Calculated properties

orthorhombic-I HfO₂ (Pbca), vacant oxygen site (Va_{O}), direct coordinates 0.0 0.02 0.74, Wyckoff symbol 8c; DD-RSH-CAM (remark: further charges may be stable); ε(+/2+) − Ev: 4.57 eV; Ec − ε(+/2+): 2.42 eV; ε(0/+) − Ev: 4.63 eV; Ec − ε(0/+): 2.36 eV; ε(−/0) − Ev: 6.17 eV; Ec − ε(−/0): 0.82 eV